Calculated properties

Formula	Space group	Theory	Cell volume per atom [A^3/atom]
ordered In0.5Ga0.5As0.5P0.5	R3m	DFT (r2SCAN)	24.2
Sr2PdGe	Amm2	r²SCAN+rVV10	28.5